Within r²SCAN+rVV10 on rescaled rev-vdW-DF2 geometries, F at a subsurface interstitial site of FM Co(0001) (least tightly bound of 5 adsorbed F per cell (10.5 per nm²), incorporated at its most favorable site 2.15 to 4.3 Å into the slab, with the others kept on the surface) (remark: the same calculation in rev-vdW-DF2 missed its lab check on pure metals; metastable, as a structure with a displaced host atom lies lower; reference state: metastable, as a structure with another adatom moved lies lower) is found to have an energy relative to F on the surface of 3.84 eV.